Simulation summary

Pd3SeS5 (R3), -2% biaxial strain in the (0001) plane by HSE06+D3(BJ) -> calculated band gap 0.00 eV
C6H18SSi2 (C2/c, No. 15), under 8 GPa pressure by DSH -> calculated band gap 7.48 eV
GeBi4Se7 (P-3m1, No. 164) by rev-vdW-DF2 -> calculated band gap 0.25 eV
Ba3Sc2Bi4 (C2/m), +1.5% biaxial strain in the (100) plane, other dimensions held by GW (G0W0 from PBE) -> calculated band gap 1.12 eV